First-principles data

Sc3Nb on amorphous ZrO2 by r2SCAN meta-GGA (remark: a learned potential made the glass) => work function of the parted electrode 3.153 eV, unrelaxed work of separation 4.316 J/m²
film of crystalline hafnium carbide on a-Al2O3, with 4.5 interfacial O atoms per nm² by r2SCAN meta-GGA (remark: a learned potential made the glass) => work function of the parted electrode 4.809 eV